According to r2SCAN+rVV10 shifted to the HSE06 gap, orthorhombic AuLaBaTeS2 [Cmcm] has a refractive index na at 589 nm of 2.96, a nb(589 nm) of 2.83 and a nc(589 nm) of 2.86.
At the r2SCAN shifted to the HSE06 gap level, monoclinic Na2B2Se7 [C2/c] shows a nb(589 nm) of 2.33, a n(589 nm) at 21° from c of 2.41 and a refractive index n at 51° from [100] (λ = 589 nm) of 2.97.